Computed values

- monoclinic zirconium(IV) oxide (P21/c, monoclinic), F_O-La_Zr pair, charge +1, spin 1/2, on the O site with 3 Zr at a mean 2.09 Å, about C1 symmetry, nucleus: O with 3 Zr at 2.15 to 2.25 Å and 1 La at 2.40 Å, 4.48 Å from the atom with the most spin: r2SCAN on HSE06 geometries (remark: a lower, rearranged state exists; in a test radical the isotropic part was over 25% off the all-electron value) isotropic ¹⁷O hyperfine constant A_iso -4.33 MHz, anisotropic ¹⁷O hyperfine coupling constant b (A∥ = a + 2b) -3.12 MHz
- monoclinic hafnium(IV) oxide, Sr_Hf-W_Hf pair, charge -1, spin 1/2, about C1 symmetry, nucleus: O with 1 W at 1.95 Å and 2 Hf at 2.14 to 2.16 Å, 1.95 Å from the atom with the most spin: PBEsol on HSE06 geometries isotropic ¹⁷O hyperfine constant A_iso 2.91 MHz, anisotropic ¹⁷O hyperfine coupling constant b (A∥ = a + 2b) -5.18 MHz, C_Q(¹⁷O) -2.59 MHz, N↑ − N↓ in the atom's Voronoi cell 0.041 electrons